We ran DFT (PBEsol) on Pb3SeTe2 (P-3m1) and found that its elastic constant C33 is 67.62 GPa, its elastic constant C44 is 46.09 GPa, its Poisson's ratio (Hill average) is 0.254, its longitudinal speed of sound in a polycrystal is 3.191 km/s, its transverse speed of sound in a polycrystal is 1.831 km/s and its elastic Debye temperature is 191.4 K.
We ran revPBE on fcc palladium (-1% biaxial strain in the (110) plane) and found that its density of states within about 0.2 eV of the Fermi level is 2.079 states/eV per atom and its mean Fermi velocity is 2.978 10⁵ m/s.
When Sb₂Se₂Te (R3m) is calculated with HSE06 hybrid DFT (remark: doubtful: the step to a band edge, which was taken from another method's bands, may not hold here), the calculated band gap is 0.27 eV.
We ran WC on BN (Fm-3m) and found that its Poisson's ratio (Hill average) is 0.154. As measured, BN (cubic, F-43m) has a Poisson's ratio of 0.12 (polycrystal, 298 K).
We ran DFT (PBEsol) on InGa₅P₃As₃ (Pm) (+3% uniaxial strain along [001]) and found that its longest distance from Ga to its first shell of neighbours is 2.485 Å and its mean transverse strain is -0.758 %.
We ran GFN1-xTB (tight binding) on GeSi₃C₃Sn (P3m1) (at 6 GPa) and found that its volume is 13.5 Å³ per atom.
When orthorhombic Ca2Si (Pnma) (-1% uniaxial strain along [010]) is calculated with r2SCAN meta-GGA, the lowest optical phonon at the zone centre (negative if imaginary) is 93.55 cm⁻¹.
We ran vdW-DF-cx on the Nb-Pt compound NbPt₂ (Immm) (on the lattice of VPt2) and found that its density of states within about 0.2 eV of the Fermi level is 0.473 states/eV per atom and its mean Fermi velocity is 6.789 10⁵ m/s.
When Ti₄NbN₅ (titanium niobium nitride) (I4/m) (-1.5% biaxial strain in the (001) plane) is calculated with r2SCAN meta-GGA, the energy relative to the unstrained cell is 10.51 meV/atom and the mean in-plane stress, positive in tension is -11.61 GPa.
We ran rev-vdW-DF2 on WTiSeTe₃ (P3m1) (at 1 GPa) and found that its lattice constant a is 3.557 Å, its lattice constant c is 13.29 Å, its density is 7.909 g/cm³, its mean distance to the nearest neighbour is 2.680 Å, its shortest distance from Te to its first shell of neighbours is 2.735 Å and its longest distance from Te to its first shell of neighbours is 2.787 Å.
We ran DFT (PBE) on Ga₄PAs₃ (R3m) (-4.5% uniaxial strain along [0001], other dimensions held) and found that its electron effective mass is 0.13 electron masses. In the lab, GaP0.25As0.75 (alloy, F-43m) shows an electron mass of 0.15 m_e (5.7e+18 carriers per cm³, 300 K, n-type, reflectivity and Faraday rotation).
We ran HSE06@PBE on MgSn₃O₄ (magnesium tin oxide) (P4mm) (at 0.5 GPa) and found that its calculated band gap is 1.61 eV.
When Sn₈SSe₃Te₄ (C2/m) is calculated with PET-MAD-S 1.6 (machine-learned potential), the volume is 29.5 Å³ per atom.
We ran DFT (PBEsol) on GaAlO₃ (gallium aluminum oxide) (Pmn2₁) (+0.5% biaxial strain in the (001) plane) and found that its volume is 14.3 Å³ per atom.
When trigonal tellurium (+1.6% uniaxial strain along [11-20], other dimensions held) is calculated with WC, the energy relative to the unstrained cell is 1.604 meV/atom and the uniaxial stress, positive in tension is 1.037 GPa.
We ran GFN1-xTB (tight binding) on 15R-carborundum and found that its calculated smallest direct gap is 3.114 eV. In the lab, SiC (cubic, F-43m) shows a smallest direct gap of 6.0 eV (300 K).
When Y₂Sc₂InN₅ (yttrium scandium indium nitride) (Cm) is calculated with PET-OMat-S (machine-learned potential), the formation energy is -1.40 eV per atom.
When CoMnTe₂ (cobalt manganese telluride) (P3̄m1) is calculated with DFT (PBEsol) (remark: doubtful), the density of states within about 0.2 eV of the Fermi level is 0.777 states/eV per atom and the spin polarisation near the Fermi level is -9.19 %.
When CaSc₂SnO₆ (calcium scandium tin oxide) (R3̄) is calculated with HSE06 hybrid DFT, the calculated band gap is 5.45 eV.
We ran DFT (PBEsol) on In₃Cu₅O₄ (indium copper oxide) (Cm) and found that its formation energy is -0.44 eV per atom.
We ran PBE0 on AgMoP₂Se₆ (C2) and found that its calculated band gap is 2.19 eV.
We ran LAK on BaO₂ (barium dioxide) (Pnma) (remark: doubtful) and found that its hole mass (harmonic mean over directions) is 2.607 m_e.
We ran PET-OMat-S (machine-learned potential) on the Ba-Sn-Bi compound BaSn₂Bi₂ (P3̄m1) and found that its bulk modulus is 24 GPa.
When La₂NiTiO₆ (lanthanum nickel titanium oxide) (P4/mmm) is calculated with DFT (PBE) (remark: doubtful: it includes the strain energy of another functional's geometry), the formation energy is -2.77 eV per atom.